First-principles data

With r²SCAN, we obtain for tetragonal Al1 Ru1 Ta1 Ti1 (No. 99) an elastic constant C13 of 135.8 GPa, an elastic constant C33 of 152.1 GPa, an elastic constant C44 of 76.52 GPa, a polarization-averaged intraband plasma energy of 4.182 eV, a ħω_p,ab of 4.724 eV and a c-axis unscreened plasma energy of 2.799 eV.
Calculations on tetragonal Mo3 W1 (No. 123) with PW91 yield a density of states within about 0.2 eV of the Fermi energy of 0.555 states/eV per atom and an avg. Fermi velocity vF of 4.670 10⁵ m/s.